EuIn4 (C2/m) | r2SCAN | average QTAIM atomic volume of Eu 23.0 Å^3 | average QTAIM atomic volume of In 29.0 Å^3